Simulation summary

## non-crystalline InGaZnO4, O atom (bonded to 2 In and 1 Zn; 3.31 Å from the defect) at an O vacancy (charge 0; the missing O was bonded to 2 In and 1 Ga; nearest metals In at 1.4 Å, Ga at 1.7 Å, In at 2.2 Å, Ga at 3.7 Å and Ga at 3.7 Å)
DFT-r2SCAN results
remark: such values missed their lab check; a learned potential made the glass
quadrupole coupling C_Q of ¹⁷O: 4.95 MHz
field-gradient asymmetry η: 0.33